{"compound": "RbGeSbBr6", "space_group": "P312", "method": "r²SCAN+rVV10 shifted to the HSE06 gap", "absorption threshold for vertical transitions at α = 1 μm⁻¹ [eV]": 3.57, "theoretical absorption onset energy minus bandgap [eV]": 0.18, "absorption threshold for vertical transitions at α = 10 μm⁻¹ [eV]": 3.68, "α at 589 nm (direct transitions only) [per μm]": 0.00, "ideal solar conversion efficiency of a 0.5 micron thick PV cell without phonon-assisted absorption [%]": 1.0}
{"compound": "BaMg11Pd", "space_group": "C2/m", "method": "DFT (r2SCAN)", "energy width ΔE of the hyperbolic window [eV]": 0.00, "average interband dielectric loss factor ε″ over the 800–2500 nm band": 52}
{"compound": "CoNi9Sb2", "space_group": "P4/mmm", "method": "DFT (r2SCAN)", "DOS(EF) [per eV per atom]": 0.94}
{"compound": "HfPdAu2", "space_group": "Pmmn", "method": "DFT (r2SCAN)", "colour parameter L*": 73, "color coordinate a*": 2, "b*": -1, "chroma C*": 3}
{"compound": "Ba2AgZn3Sb4", "space_group": "P-4m2", "method": "r²SCAN+rVV10", "remark": "metallic, and in good metals electrons carry most of the heat", "Pugh's ductility index (B/G)": 2.71, "vl [km s⁻¹]": 3.47, "speed of sound (transverse waves) [km s⁻¹]": 1.72, "Debye-averaged speed of sound [km s⁻¹]": 1.93, "ΘD [K]": 194, "κph,min [W m-1 K-1]": 0.44}
{"compound": "Y4CoGa12", "space_group": "Im-3m", "method": "DFT (r2SCAN)", "real permittivity ε′ at 633 nm": -1.1, "imaginary part of the dielectric function at 633 nm": 29}
{"compound": "ZrGaSn", "space_group": "Cmcm", "method": "DFT (r2SCAN)", "reflectivity at 450 nm [%]": 53, "reflectivity at 550 nm [%]": 55, "reflectivity at 633 nm [%]": 55, "reflectivity at 650 nm [%]": 55}
{"compound": "Zr2Pd2Zn3", "space_group": "C2/m", "method": "DFT (r2SCAN)", "K0 [GPa]": 135}
{"compound": "YOAt", "space_group": "P4/nmm", "method": "r²SCAN+rVV10", "nearest-neighbour Y–O distance [Å]": 2.25, "nearest-neighbour Y–At distance [Å]": 3.45}
{"compound": "CrPaZrO6", "space_group": "P-31c", "method": "hybrid DFT (HSE06)", "theoretical lowest direct bandgap [eV]": 3.58, "theoretical band gap in the presence of spin-orbit coupling [eV]": 3.54}
{"compound": "Sr2AlGeP", "space_group": "P2_1/m", "method": "r²SCAN + SOC", "r²SCAN bandgap including SOC [eV]": 0.42}
{"compound": "Co3In2Ge2", "space_group": "C2/m", "method": "DFT (r2SCAN)", "Bader partial charge averaged over Co sites [e]": -0.24, "Bader partial charge averaged over In sites [e]": 0.43, "Bader partial charge averaged over Ge sites [e]": -0.07}
{"compound": "Rb4Cu3Br10", "space_group": "I4/mmm", "method": "r²SCAN+U+rVV10", "formation enthalpy [eV/atom]": -1.2}
{"compound": "Mg14CoVO16", "space_group": "Pmmm", "method": "r²SCAN+U", "mean atomic volume [Å^3/atom]": 9}
{"compound": "TlCu2MnS4", "space_group": "I-42m", "method": "DFT (r2SCAN)", "thallium electric field gradient (Vzz) [×10²¹ V/m²]": 0.07, "ηQ(Tl)": 0.00, "copper electric field gradient (Vzz) [×10²¹ V/m²]": -0.65, "ηQ(Cu)": 0.00, "magnitude of the Cu quadrupole coupling constant [MHz]": 3.48, "max. NQR freq. (Cu) [MHz]": 1.74}
{"compound": "12H-Na2Ba6Cr2Ru2O17", "method": "DFT (r2SCAN)", "Pugh's ductility index (B/G)": 1.99, "vl [km s⁻¹]": 4.92, "speed of sound (transverse waves) [km s⁻¹]": 2.70, "Debye-averaged speed of sound [km s⁻¹]": 3.01, "ΘD [K]": 363, "κph,min [W m-1 K-1]": 0.94}